Formula; Functional; Remark; Em of the substitutional Ru–Mo vacancy pair [eV]
bulk diffusion of ruthenium in bcc molybdenum; DFT (r2SCAN); this method missed its lab check; 1.24